Computed values

According to optB88-vdW//rev-vdW-DF2, the reaction RuCp2(g) + 1/3 (CH3)3CNH2(g) → Ru(s) + 2 CpH(g) + 1/3 CH3CCH(g) + 1/3 HCN(g) (remark: this method missed its lab check, putting depositions too far uphill) has a free energy of reaction, ΔGr, at 300 °C and a partial pressure of 1 bar for each gas of 0.15 eV.
At the HSE06 ΔSCF on r2SCAN+rVV10 geometries level, an O atom (bonded to 2 Ge of the surface) of reacted N2O (split into N2 (with no bond to the surface) and O (on Ge)) on germanium (100) surface (2×1) whose dimers each carry one hydrogen atom and one OH group, with all the groups on the same side of the row (adsorbed at an areal density of 0.78/nm²) (remark: not checked against measurements; other products may be lower) shows an O 1s core-level shift (CLS) from the line of O bound to N in gas-phase N2O of -6.85 eV.
According to HSE06 hybrid DFT, Al on Ti's site next to Y on Ti's site in anatase TiO2 (I41/amd) (in its lowest form at each charge) (remark: its two charges lie on unlike sites or axes; not checked against measurements) has a CTL (0/-2) referenced to the valence band edge, cell volume changed hydrostatically by -1.5% of 1.269 eV, an ε(0/-2) − E_VBM at -2% biaxial (001) strain of 1.512 eV and a Fermi level above EV at which the stable charge state changes between 0 and -2, for the lowest-energy defect orientation at -1% strain under uniaxial stress along [100] of 1.354 eV.
According to HSE06 hybrid DFT, the magnesium-nitrogen pair (Mg_Zr–N_O) in m-ZrO2 (charge 0, spin 1/2, on the O site with 3 Zr at a mean 2.09 Å, about C1 symmetry, nucleus: Mg with 6 O at 2.01 to 2.30 Å and 1 N at 2.39 Å, part of the defect, 2.39 Å from the atom with the most spin) has a ²⁵Mg NQCC of 5.45 MHz, a quadrupolar asymmetry parameter ηQ of 0.51, a Voronoi spin population of the atom of 0.011 electrons, a PAW-sphere s spin population of the atom of -0.001 electrons and an integrated d spin density inside the atomic PAW sphere of 0.002 electrons.
At the RPBE on PBEsol geometries level, the Ta vacancy at the ⟨100⟩ edge dislocation in Ta (Im-3m) (Burgers vector ⟨100⟩, line along ⟨011⟩, glide plane (011), one defect per 9.3 Å of line) (remark: the same calculation in r2SCAN missed its lab check) shows a segregation energy to the dislocation, sign chosen so that positive means attraction of 2.43 eV.
According to HSE06 on r2SCAN geometries, an added Cr atom in a-SiCN:H (H content 39 at.%) (in the 0 charge state, mean over the most stable site of each cell) (remark: not checked against measurements; the glass is a bond-switching model) has an insertion energy relative to an isolated Cr atom of -1.46 eV.
At the r2SCAN meta-GGA level, the carbon-silicon pair (C_As–Si_B) in zincblende BAs (charge 0, C3v symmetry, local vibrational mode: the 9th highest of 9, shared by the defect's C and Si, in a phonon gap) (remark: its lab check passed, but had no case like this) shows a harmonic wavenumber of 384 cm-1, a harmonic frequency with ¹³C substituted for ¹²C at the defect C atom of 381 cm-1 and a harmonic wavenumber for ²⁸Si → ³⁰Si isotopic substitution at the Si atom of the defect of 377 cm-1.
According to BEEF-vdW on rev-vdW-DF2 geometries, an ordered monolayer of the carboxylic acid C19H38O2 (R-COOH → RCOO* + H*, R = octadecyl, H* on a surface anion) on bare wurtzite ZnO(10-10) (4.47 molecules per nm², 3 per cell) (remark: this kind of calculation missed its lab check; such changes were mostly too negative) has a change in work function after coating, taken as the vacuum-level step with band bending neglected of -0.44 eV.